Computed values

[HSE06 hybrid DFT] CaPtO3 (space group #63), temperature: 300: lattice thermal conductivity in its best direction at 300 K by the Boltzmann equation in HSE06 = 46.53 W/(m K), mean lattice thermal conductivity with one isotope of each element at 300 K by the Boltzmann equation in HSE06 = 27.12 W/(m K), share of the heat-carrying phonons' scattering that is by four-phonon collisions at 300 K by the Boltzmann equation in HSE06 = 4.8 %, free path beyond which half of the heat is carried at 300 K by the Boltzmann equation in HSE06 = 46.2 nm, lattice thermal conductivity along a at 300 K by the Boltzmann equation in HSE06 = 46.53 W/(m K), lattice thermal conductivity along b at 300 K by the Boltzmann equation in HSE06 = 11.58 W/(m K)
[r²SCAN+rVV10] Bi14O14(TeO3)4Te3 (space group #42): magnetic moment = 0.00 μB per atom
[r²SCAN+rVV10] In2SeS2 (space group #109): volume = 30.2 Å³ per atom
[r2SCAN meta-GGA] TaNbNi8 (space group #83), (110) surface plane, spin-restricted: surface energy = 2.71 J/m²
[Boltzmann equation in PET-MAD, on a structure that the potential relaxed and DFT didn't] HfGeO4 (hafnium germanate) (space group #141), temperature: 300: mean lattice thermal conductivity at 300 K by the Boltzmann equation in a learned potential = 13.88 W/(m K), lattice thermal conductivity in its best direction at 300 K by the Boltzmann equation in a learned potential = 16.42 W/(m K), lattice thermal conductivity in its worst direction at 300 K by the Boltzmann equation in a learned potential = 12.61 W/(m K), ratio of the best direction's lattice thermal conductivity to the worst's at 300 K by the Boltzmann equation in a learned potential = 1.30, mean lattice thermal conductivity with one isotope of each element at 300 K by the Boltzmann equation in a learned potential = 14.00 W/(m K), mean width of the phonons, as a share of their frequency, at 300 K by the Boltzmann equation in a learned potential = 1.28 %
[r2SCAN meta-GGA] NiGa12O19 (space group #148): bulk modulus = 191 GPa
[HSE06+D3] NaLiTe (space group #129): formation energy = -1.11 eV per atom
[r2SCAN meta-GGA] Ca4PtO6 (space group #167): magnetic moment = 0.00 μB per atom
[r²SCAN+rVV10] CsLaCuTe3 (space group #63), (130) surface plane: work function = 4.75 eV
[r²SCAN+rVV10] CsZnScS3 (space group #62): formation energy = -1.67 eV per atom
[r2SCAN meta-GGA] Ca3Y2Cu5O10 (space group #123), wavelength: 633, thickness: 10: contrast of the reflectance between polarisations at 633 nm = 4 points, mean absorption of a small sphere in water from 400 to 700 nm = 10.7 μm² per μm³, mean absorption of a small sphere in water from 700 to 1350 nm = 29.3 μm² per μm³, mean ε2 of the transitions between bands from 800 to 2500 nm = 2.1
[r²SCAN+rVV10] W2Re4B3 (space group #46): magnetic moment = 0.00 μB per atom
[HSE06 hybrid DFT] Li6LaSb3 (space group #166): magnetic moment = 0.00 μB per atom
[r2SCAN meta-GGA] Nb19Ge5 (space group #147), (2-1-11) surface plane: surface energy = 2.26 J/m²
[r2SCAN meta-GGA] Nd14Cu2P6S7 (space group #47): ratio of the second-greatest to the greatest of the three principal plasma energies = 0.95, share of sunlight that a flat surface absorbs = 51 %, transmittance of daylight through a film 10 nm thick = 63 %, plasmonic quality −ε1/ε2 at 633 nm = 0.05, reflectance at 633 nm = 32 %, contrast of the reflectance between polarisations at 633 nm = 17 points
[r2SCAN meta-GGA] LaYSn2O7 (space group #74): formation energy = -2.83 eV per atom